DFT results

| Compound | Symmetry | Method | Result |
|---|---|---|---|
| AcFePH | P4/nmm | DFT (r2SCAN) | magnetic moment 0.74 μ_B/atom |
| YHf3N4 | P63/mmc | DFT (r2SCAN) | mean atomic volume 12.2 Å^3/atom |